| formula | system | method | remark | ν̃_harm [cm^-1] |
|---|---|---|---|---|
| α-cristobalite SiO₂(101) with a single-silanol density of 4.9 nm⁻² | gain peak (mostly the rock of CH3 bonded to C) in the infrared difference spectrum (after less before, reacting groups only, field normal to the surface, 20 cm-1 line width) of the step O-H* + Hf(OiPr)4 → O-Hf(OiPr)3* + iPrOH, A_cell = 1.6 nm² | r2SCAN+rVV10 | such values missed their lab check in r2SCAN+rVV10; the product may have lower forms | 1180 |